r²SCAN+rVV10 run on (101) surface of α-cristobalite SiO2 with 4.9 Q³ silanols per nm², reaction O-H* + BCl3 + MeNH2 → O-BCl2* + MeNH2·HCl (first ligand exchange), in-plane supercell area of 1.63 nm² finished: zero-point correction to the co-adsorption energy of both molecules before reaction = 0.17 eV, ZPE correction to the reaction energy from separated reactants to separated products = 0.00 eV